Calculated properties

Zr2Pd2AlBi (#122)
functional: r2SCAN + SOC
SOC-induced valence-band spin splitting: 0.00 meV
spin-splitting parameter α of the valence band: 0.06 eV Å
conduction-band spin splitting Δ_c: 15 meV
coefficient α of the linear-in-k spin splitting in the conduction band: 0.35 eV Å

C3H3IO2 (#64)
functional: r2SCAN + SOC
SOC-induced valence-band spin splitting: 0.00 meV
spin-splitting parameter α of the valence band: 0.00 eV Å
conduction-band spin splitting Δ_c: 0.00 meV
coefficient α of the linear-in-k spin splitting in the conduction band: 0.00 eV Å

BaLa2Ti3O10 (#63)
functional: r2SCAN + SOC
SOC-induced valence-band spin splitting: 0.00 meV
spin-splitting parameter α of the valence band: 0.00 eV Å
conduction-band spin splitting Δ_c: 0.00 meV
coefficient α of the linear-in-k spin splitting in the conduction band: 0.00 eV Å

V2O5 (#43)
functional: r2SCAN + SOC
SOC-induced valence-band spin splitting: 0.00 meV
conduction-band spin splitting Δ_c: 5 meV

BaMgS2 (P21/c)
functional: r2SCAN + SOC
SOC-induced valence-band spin splitting: 0.00 meV
spin-splitting parameter α of the valence band: 0.00 eV Å
conduction-band spin splitting Δ_c: 0.00 meV
coefficient α of the linear-in-k spin splitting in the conduction band: 0.00 eV Å

Cs2HfSe3 (#63)
functional: r2SCAN + SOC
SOC-induced valence-band spin splitting: 0.00 meV
spin-splitting parameter α of the valence band: 0.00 eV Å
conduction-band spin splitting Δ_c: 0.00 meV
coefficient α of the linear-in-k spin splitting in the conduction band: 0.00 eV Å

Tl2CuInF6 (Fm-3m)
functional: r2SCAN + SOC
SOC-induced valence-band spin splitting: 0.00 meV
spin-splitting parameter α of the valence band: 0.00 eV Å
conduction-band spin splitting Δ_c: 0.00 meV
coefficient α of the linear-in-k spin splitting in the conduction band: 0.00 eV Å

KBC9N3F5 (#14)
functional: r2SCAN + SOC
SOC-induced valence-band spin splitting: 0.00 meV
spin-splitting parameter α of the valence band: 0.00 eV Å
conduction-band spin splitting Δ_c: 0.00 meV
coefficient α of the linear-in-k spin splitting in the conduction band: 0.00 eV Å

C10H12ClNO3S (#2)
functional: r2SCAN + SOC
SOC-induced valence-band spin splitting: 0.00 meV
spin-splitting parameter α of the valence band: 0.00 eV Å
conduction-band spin splitting Δ_c: 0.00 meV
coefficient α of the linear-in-k spin splitting in the conduction band: 0.00 eV Å

PH4At (P4/nmm)
functional: r2SCAN + SOC
SOC-induced valence-band spin splitting: 0.00 meV
spin-splitting parameter α of the valence band: 0.00 eV Å
conduction-band spin splitting Δ_c: 0.00 meV
coefficient α of the linear-in-k spin splitting in the conduction band: 0.00 eV Å

Cs4Ag2BiSb (#38)
functional: r2SCAN + SOC
SOC-induced valence-band spin splitting: 52 meV
conduction-band spin splitting Δ_c: 0.00 meV
coefficient α of the linear-in-k spin splitting in the conduction band: 0.11 eV Å

Ba2MgB2S6 (#12)
functional: r2SCAN + SOC
SOC-induced valence-band spin splitting: 0.00 meV
spin-splitting parameter α of the valence band: 0.00 eV Å
conduction-band spin splitting Δ_c: 0.00 meV
coefficient α of the linear-in-k spin splitting in the conduction band: 0.00 eV Å